[DFT-r2SCAN] ZnTe [F-43m], 90° Shockley partial, Burgers vector 1/6⟨112⟩, line along ⟨110⟩, glide plane (111), core structure: glide set, unreconstructed, dipole array with cores 20 Å apart (remark: not checked against measurements): shortest Zn-Te bond (at the Te core) = 2.56 Å, longest Zn-Te bond (at the Te core) = 2.80 Å